Calculated properties

At the rev-vdW-DF2 level, the band of the bend of NH bonded to three Al (12 modes per cell) on (10-10) surface of AlN with one NH2 group bonded to each outermost aluminum and one hydrogen atom to each outermost nitrogen (simulation cell of 0.9 nm²) shows a harmonic wavenumber (intensity-weighted mean) of 950 cm-1.